{"compound": "SnPbSeTe", "space_group": "P4/mmm", "method": "SCAN", "calculated energy band gap [eV]": 0.0}
{"compound": "Ge4SSeTe2", "space_group": "Pm", "method": "DFT-LDA", "calculated energy band gap [eV]": 0.3}
{"compound": "HfSnCl8", "space_group": "P2", "system": "1/1 SL", "method": "GW (G0W0@PBE)", "calculated energy band gap [eV]": 4.8}
{"compound": "Sc2ZrAs2Se2", "space_group": "Pmmm", "method": "r²SCAN", "calculated energy band gap [eV]": 0.0}
{"compound": "GaSe", "system": "2D slab", "method": "PBEsol+D3(BJ)", "calculated energy band gap [eV]": 1.9}
{"compound": "HfZrTi2N4", "space_group": "Cm", "system": "1/1 SL", "method": "DFT-LDA", "calculated energy band gap [eV]": 0.0}
{"compound": "In2AlBN4", "space_group": "P3m1", "system": "1/1 SL", "method": "HSE06@PBE", "calculated energy band gap [eV]": 1.6}
{"compound": "In2Al2SbAsP2", "space_group": "Pmm2", "system": "3/3 SL", "method": "HSE06@PBE", "calculated energy band gap [eV]": 1.0}
{"compound": "MnNiSeTe", "space_group": "P3m1", "method": "DFT-LDA", "calculated energy band gap [eV]": 0.0}
{"compound": "MoWRu4Co2", "space_group": "P-6m2", "system": "1 + 1 superlattice", "method": "GGA-PBE", "calculated energy band gap [eV]": 0.0}
{"compound": "Na2TaNbO6", "space_group": "Pmm2", "system": "1/1 SL", "method": "HSE06@PBE", "calculated energy band gap [eV]": 4.0}
{"compound": "CoNiGeSi", "space_group": "P21/m", "system": "1 + 1 superlattice", "method": "GGA-PBE", "calculated energy band gap [eV]": 0.0}